{"formula": "AlIn2Zr3(110) surface", "sg": "P4/mmm, no. 123", "case": "slab thickness = 4.4 Å", "xc": "LDA", "workfunction [eV]": 3.9}
{"formula": "beta-iron monoboride(001) surface", "sg": "Pnma, no. 62", "case": "slab thickness = 4.0 Å", "xc": "r²SCAN", "workfunction [eV]": 4.7, "observed": "FeB (Pnma): work function 3.6 eV"}
{"formula": "Ag2InY3(110) surface", "sg": "P4/mmm, no. 123", "case": "slab thickness = 7.6 Å", "xc": "r²SCAN", "workfunction [eV]": 3.5}
{"formula": "La5P4S(110) surface", "sg": "I4/mmm, no. 139", "case": "slab thickness = 11.9 Å", "xc": "r2SCAN-L", "workfunction [eV]": 2.9}
{"formula": "Pd8AuZn2", "sg": "C2/m", "case": "(001) surface, 17.8 Å film", "xc": "PBEsol", "workfunction [eV]": 4.8}
{"formula": "Mg5Bi", "case": "(10-10) film, about 8 Å thick ({11-20} on the underlying hexagonal axes), with In for the outermost Mg", "xc": "PBEsol", "workfunction [eV]": 3.9}
{"formula": "CN2VW2(11-20) surface", "sg": "P-6m2, no. 187", "case": "slab thickness = 8.5 Å", "xc": "optB88-vdW", "workfunction [eV]": 4.5}
{"formula": "ordered LaP0.8Sb0.2(100) surface", "sg": "C2/m, no. 12", "case": "slab thickness = 12.4 Å", "xc": "r²SCAN", "workfunction [eV]": 2.8}
{"formula": "RuZr5(110) surface", "sg": "P4/mmm, no. 123", "case": "slab thickness = 4.6 Å", "xc": "EV93", "workfunction [eV]": 3.4}
{"formula": "3C-metallic silver(311) surface", "case": "slab thickness = 4.9 Å", "xc": "HSE06", "remark": "doubtful", "workfunction [eV]": 4.1, "observed": "Ag (Fm-3m): work function 4.7 eV (mean of literature values)"}
{"formula": "CuLaNiSi2", "case": "(100) film, ≈8-Å-thick layer with the outermost Cu substituted by Au, indices in the ordered crystal's lattice basis", "xc": "HISS+SOC", "workfunction [eV]": 4.0}
{"formula": "chromium tetraphosphide (CrP4)", "sg": "C2/c, no. 15", "case": "(001) surface, slab thickness = 10.6 Å", "xc": "LDA", "workfunction [eV]": 5.4}
{"formula": "Sr2AgAl", "sg": "P21/m", "case": "(010) surface, 4.7 Å film", "xc": "PBEsol", "workfunction [eV]": 2.8}
{"formula": "GeIrLaN", "case": "(100) film, with a thickness of about 10 Å, orientation given in the ordered crystal's own axes", "xc": "MS-PBEl", "workfunction [eV]": 3.2}
{"formula": "ZrIrAs", "sg": "Imm2", "case": "(100) surface, 4.1 Å film", "xc": "PBEsol", "workfunction [eV]": 4.4}
{"formula": "Sr4Ca3Zn2", "sg": "C2/m", "case": "(010) surface, 6.3 Å film", "xc": "WC", "workfunction [eV]": 1.4}
{"formula": "Ir5Ru4V4(100) surface", "sg": "I4/m, no. 87", "case": "slab thickness = 9.7 Å", "xc": "r²SCAN", "workfunction [eV]": 4.5}
{"formula": "Co3CuNb2(010) surface", "sg": "Ama2, no. 40", "case": "slab thickness = 12.3 Å", "xc": "r²SCAN", "workfunction [eV]": 4.2}
{"formula": "PdV", "case": "(001) film, ~12 Å thick, outermost Pd replaced by Co", "xc": "HSE06", "workfunction [eV]": 4.4}
{"formula": "Pt7AlGe2", "sg": "I4/mmm", "case": "(100) surface, 4.0 Å film", "xc": "r2SCAN+D3(BJ)-ATM", "workfunction [eV]": 5.1}
{"formula": "Co5MnTi4(110) surface", "sg": "P4/mmm, no. 123", "case": "slab thickness = 6.2 Å", "xc": "r²SCAN", "remark": "doubtful", "workfunction [eV]": 4.4}
{"formula": "CoFePt(11-20) surface", "sg": "P-6m2, no. 187", "case": "slab thickness = 8.2 Å", "xc": "AM05", "workfunction [eV]": 4.8}
{"formula": "Fe5Si(11-20) surface", "sg": "P-3m1, no. 164", "case": "slab thickness = 7.9 Å", "xc": "HSE06", "remark": "doubtful", "workfunction [eV]": 4.7}
{"formula": "In2Mg(010) surface", "sg": "Cm, no. 8", "case": "slab thickness = 8.4 Å", "xc": "HSEsol", "workfunction [eV]": 3.6}
{"formula": "AsS2Sb2", "case": "neutral As vacancy in a sheet, 30 atoms/cell", "xc": "GAM", "workfunction [eV]": 3.9}
{"formula": "NiSi", "case": "(001) film, about 8 Å thick", "xc": "LDA", "workfunction [eV]": 4.6}
{"formula": "AgAu3Zn4(11-20) surface", "sg": "R-3m, no. 166", "case": "slab thickness = 6.6 Å", "xc": "r²SCAN", "workfunction [eV]": 4.7}
{"formula": "Sc4TiAs5", "case": "(100) film, about 8 Å thick ({310} on the underlying cubic axes), with Hf for the outermost Sc", "xc": "r²SCAN", "workfunction [eV]": 4.0}
{"formula": "MnRh4Ti5(101) surface", "sg": "P4/mmm, no. 123", "case": "slab thickness = 11.6 Å", "xc": "PBEsol", "workfunction [eV]": 3.8}
{"formula": "Y3Cu2Al", "sg": "P4/mmm", "case": "(110) surface, 7.3 Å film", "xc": "LDA", "workfunction [eV]": 3.6}
{"formula": "BaIr2(001) surface", "sg": "P4332, no. 212", "case": "slab thickness = 5.0 Å", "xc": "PBEsol", "workfunction [eV]": 3.3}
{"formula": "AgSr4(010) surface", "sg": "Fdd2, no. 43", "case": "slab thickness = 7.5 Å", "xc": "PBEsol", "workfunction [eV]": 2.6}